First-principles data

We ran VASP (HSE06 single points, Freysoldt) on Sn–V_O pair (threefold O site) in HfO2 at Δμ(O) = −2 eV and found that its depth of the first electron is 2.33 eV, its optical depth of the first electron is 4.05 eV and its binding energy is 0.390 eV.